First-principles data

Compound & Space group & Case & Functional & Remark & Result \\
\hline
Cl-covered Si(110) & - & band of the symmetric Si-Cl stretch of Cl bonded to Si (one mode per cell) at the reacting site after the step SiCl2(g) + Cl* → SiCl3* (at a surface Si atom), 1.3 nm² cell & r²SCAN+rVV10 & the product may have lower forms & band position (harmonic approximation) 502 1/cm \\
hafnon (HfSiO$_{4}$) & - & interstitial hydrogen adjacent to nitrogen on the oxygen site, charge +2, C1 symmetry, local vibrational mode: the 3rd highest of 4, an asymmetric O-N-Si stretch, in a phonon gap & DFT-r2SCAN & its lab check passed, but had no case like this & harmonic wavenumber ν̃ 832 1/cm; harmonic wavenumber after ¹⁴N → ¹⁵N isotopic substitution at the defect N atom 817 1/cm; harmonic vibrational frequency with ¹⁸O substituted for ¹⁶O at an O site 1.51 Å from the defect N atom 822 1/cm \\
AlN(0001), with OH on three in four of the top Al atoms and H2O on the rest & - & band of the O-H stretch of hydrogen-bonded OH2 bonded to Al (the 2nd highest in wavenumber of 6 such; one mode per cell), 1.0 nm² cell & DFT-PBEsol & the slab has an unscreened polarization field & band position (harmonic approximation) 2787 1/cm \\
4H-SiC(11-20) slab with H atoms on the remaining surface sites & - & gain peak (mostly the Si-H stretch of SiH3 bonded to C; the lower in wavenumber of 2 such) in the infrared difference spectrum (after less before, reacting groups only, field normal to the surface, 20 cm-1 line width) of the step SiH4(g) → SiH3* + H* (at two bonded surface atoms (bare Si and bare C)), A$_{cell}$ = 1.1 nm² & r²SCAN+rVV10 & the product may have lower forms & band position (harmonic approximation) 2187 1/cm \\
hydroxylated α-Al2O3(0001), with 15.3 bridging OH per nm² & - & band of the Mo-O stretch of O bonded to two Al and Mo (mixed with the skeletal bend at Al bonded to six O; one mode per cell) at the reacting site after the step O-H* + MoOCl4 → O-MoOCl3* + HCl, 1.4 nm² cell & r²SCAN+rVV10 & such values missed their lab check in r2SCAN+rVV10; the product may have lower forms; less sure, as it couples to atoms that were held & band position (harmonic approximation) 746 1/cm \\
clean Si0.25Ge0.75(001)-2×1 & - & band of the antisymmetric deformation of GeH3 bonded to Si (2 modes per cell) at the reacting site after the step GeH4(g) → GeH3* + H* (at the two atoms of one dimer (bare Si and bare Si)), A$_{cell}$ = 2.5 nm² & rev-vdW-DF2 & the product may have lower forms & intensity-weighted ⟨ν̃_harm⟩ 845 1/cm \\
low quartz (SiO$_{2}$) & - & nitrogen on the oxygen site adjacent to magnesium on the silicon site, charge +2, C1 symmetry, local vibrational mode: the only one, mainly a stretch of O-N & DFT-r2SCAN & its lab check passed, but had no case like this; may lie within the host's longitudinal optical band & harmonic wavenumber ν̃ 1270 1/cm; harmonic wavenumber after ¹⁴N → ¹⁵N isotopic substitution at the defect N atom 1251 1/cm; harmonic vibrational frequency with ¹⁸O substituted for ¹⁶O at an O site 1.28 Å from the defect N atom 1243 1/cm \\
bixbyite In$_{2}$O$_{3}$ & Ia-3 & germanium on the indium site adjacent to carbon on the oxygen site, charge +3, C1 symmetry, local vibrational mode: the highest of 4, mainly a stretch of O-C & RPBE at r²SCAN's lattice & its lab check passed, but had no case like this & harmonic wavenumber ν̃ 1370 1/cm \\
clean (0001) surface of the β polymorph of Si$_{3}$N$_{4}$ & - & band of the C-H stretch of CH2 bonded to C and N (the highest in wavenumber of 3 such; 2 modes per cell) at the reacting site after the step Hf(NEtMe)4 → Hf(NEtMe)3* + NEtMe*, A$_{cell}$ = 1.5 nm² & rev-vdW-DF2 & such values missed their lab check in r2SCAN+rVV10; the product may have lower forms & intensity-weighted ⟨ν̃_harm⟩ 3010 1/cm \\
monoclinic ZrO$_{2}$ & P2$_{1}$/c & interstitial hydrogen adjacent to nitrogen on the oxygen site, charge 0, at a 3-fold site of O, C1 symmetry, local vibrational mode: the highest of 2, mainly a stretch of N-H & HSE06 at r²SCAN's lattice & - & harmonic wavenumber ν̃ 3412 1/cm \\
gaseous SeO2Br & - & name: bromodioxoselenium & ωB97X-D3(BJ) & - & harm. freq. (mode 1/6, ascending) 184 1/cm; harm. freq. (mode 2/6, ascending) 204 1/cm; harm. freq. (mode 3/6, ascending) 291 1/cm; harm. freq. (mode 4/6, ascending) 352 1/cm; harm. freq. (mode 5/6, ascending) 951 1/cm; harm. freq. (mode 6/6, ascending) 956 1/cm \\
bare Ru(0001) surface & - & band of the umbrella of CH3 bonded to Si (one mode per cell) at the reacting site before the step Cl* + SiMe3* → SiMe3Cl (earlier: SiMe3Cl dissociates at its bond to Cl), A$_{cell}$ = 1.0 nm² & r²SCAN+rVV10 & such values missed their lab check in r2SCAN+rVV10 & band position (harmonic approximation) 1238 1/cm; ω$_{harm}$ (D in place of H) 969 1/cm \\
monoclinic HfO2 & P21/c & Ca on Hf's site next to N on O's site, charge +1, at a 3-fold site of O, C1 symmetry, local vibrational mode: the only one, mainly a stretch of O-N & HSE06 at r²SCAN's lattice & its lab check passed, but had no case like this & harmonic wavenumber ν̃ 1483 1/cm \\
gaseous FCO & - & name: fluoroformyl radical & ωB97X-D3(BJ) & - & harm. freq. (mode 1/3, ascending) 640 1/cm; harm. freq. (mode 2/3, ascending) 1068 1/cm; harm. freq. (mode 3/3, ascending) 1952 1/cm \\
gaseous AlH(OH) & - & name: hydrido(hydroxo)aluminium & ωB97X-D3(BJ) & - & harm. freq. (mode 1/6, ascending) 432 1/cm; harm. freq. (mode 2/6, ascending) 539 1/cm; harm. freq. (mode 3/6, ascending) 656 1/cm; harm. freq. (mode 4/6, ascending) 833 1/cm; harm. freq. (mode 5/6, ascending) 1840 1/cm; harm. freq. (mode 6/6, ascending) 3961 1/cm \\
2H-WSe$_{2}$ & - & interstitial hydrogen adjacent to nitrogen on the selenium site, 2H polytype, at the measured lattice, charge 0, C3v symmetry, local vibrational mode: the 2nd highest of 5, a bend or wag of H across its bond to N, 2-fold degenerate & DFT-HSE06 & - & harmonic wavenumber ν̃ 927 1/cm \\
gaseous SnHI2 & - & name: hydridodiiodotin & ωB97X-D3(BJ) & - & harm. freq. (mode 1/6, ascending) 55 1/cm; harm. freq. (mode 2/6, ascending) 209 1/cm; harm. freq. (mode 3/6, ascending) 234 1/cm; harm. freq. (mode 4/6, ascending) 456 1/cm; harm. freq. (mode 5/6, ascending) 517 1/cm; harm. freq. (mode 6/6, ascending) 1854 1/cm \\
InGaZnO4 & P2/m & Al on Zn's site next to interstitial O, Ga and Zn ordered in rows, charge -1, C1 symmetry, local vibrational mode: the highest of 5 found about its light atoms & DFT-r2SCAN & its lab check passed, but had no case like this; further local modes may be missing & harmonic wavenumber ν̃ 945 1/cm; harmonic vibrational frequency (84-site supercell, single k-point) 945 1/cm; harmonic vibrational frequency with ¹⁸O substituted for ¹⁶O at an O site 1.78 Å from the defect Al atom 941 1/cm \\
Si2N2O & Cmc21 & vacancy of O next to interstitial H, charge +1, Cs symmetry, local vibrational mode: the highest of 2 & PBEsol at r²SCAN's lattice & the H fills the vacancy; rough, as the stretch pulls hard on its neighbours & harmonic wavenumber ν̃ 1590 1/cm \\
gaseous SiFCl⁺ & - & doublet, cation of: chlorofluorosilylene & ωB97X-D3(BJ) & - & harm. freq. (mode 1/3, ascending) 240 1/cm; harm. freq. (mode 2/3, ascending) 635 1/cm; harm. freq. (mode 3/3, ascending) 1032 1/cm \\
GaN & - & interstitial hydrogen adjacent to indium on the gallium site, charge +1, Cs symmetry, local vibrational mode: the 2nd highest of 6, a bend or wag of H across its bond to N & RPBE at r²SCAN's lattice & - & harmonic wavenumber ν̃ 890 1/cm \\
monoclinic Ga$_{2}$O$_{3}$ & - & nitrogen on the oxygen site adjacent to carbon on the oxygen site, charge -1, at a 3-fold site of O, C1 but nearly Cs symmetry, local vibrational mode: the highest of 2 & RPBE at r²SCAN's lattice & its lab check passed, but had no case like this; may lie within the host's longitudinal optical band & harmonic wavenumber ν̃ 820 1/cm \\
zinc-blende BAs & - & interstitial hydrogen adjacent to interstitial hydrogen, charge 0, C3v symmetry, local vibrational mode: the 6th highest of 6, mostly of atoms other than the defect's H and H, in a phonon gap & DFT-r2SCAN & its lab check passed, but had no case like this; the cell may be too small & harmonic wavenumber ν̃ 455 1/cm; harmonic LVM frequency ω after D substitution of both H atoms in the defect 441 1/cm; ω$_{harm}$ (¹¹B → ¹⁰B at one B site 1.18 Å from the defect H) 474 1/cm \\
GaAs & - & interstitial oxygen, charge 0, C1 symmetry, local vibrational mode: the 2nd highest of 2 & HSE06 at r²SCAN's lattice & - & harmonic vibrational frequency (64-site supercell, single k-point) 429 1/cm \\
2H-MoS2 & P63/mmc & interstitial H, 2H polytype, at the measured lattice, charge 0, Cs symmetry, local vibrational mode: the 2nd highest of 3, a bend or wag of H across its bond to S & DFT-r2SCAN & - & harmonic wavenumber ν̃ 631 1/cm; ω$_{harm}$ (³²S → ³⁴S, one atom 1.40 Å from the defect H) 630 1/cm \\
HfZrO4 & Pc & Y on Hf's site next to interstitial H, polar orthorhombic phase, Hf and Zr in alternate (001) planes, charge 0, C1 symmetry, local vibrational mode: the 2nd highest of 2, a bend or wag of H across its bond to O & DFT-r2SCAN & - & harmonic wavenumber ν̃ 955 1/cm; harmonic vibrational frequency with ¹⁸O substituted for ¹⁶O at an O site 0.97 Å from the defect H atom 953 1/cm \\
otherwise H-covered Ge(110) & - & band of the Ge-H stretch of GeH bonded to three Ge (one mode per cell) at the reacting site before the step GeH4(g) → GeH3* + H* (at two bonded surface atoms (bare Ge and bare Ge)), 1.4 nm² cell & DFT-PBEsol & - & band position (harmonic approximation) 1958 1/cm \\
hydroxylated MgO(111), with 13.1 bridging OH per nm² & - & band of the Hf-O stretch of O bonded to Hf and three Mg (mixed with the skeletal bend at Mg bonded to six O; bend of OH bonded to three Mg; one mode per cell) at the reacting site after the step O-H* + HfCl4 → O-HfCl3* + HCl, A$_{cell}$ = 0.9 nm² & DFT-PBEsol & such values missed their lab check in r2SCAN+rVV10; the product may have lower forms & band position (harmonic approximation) 705 1/cm \\
wurtzite ZnO & P63mc & Sn on Zn's site next to interstitial H, charge +1, Cs symmetry, local vibrational mode: the 2nd highest of 4, a bend or wag of H across its bond to O & PBEsol at r²SCAN's lattice & - & harmonic wavenumber ν̃ 874 1/cm \\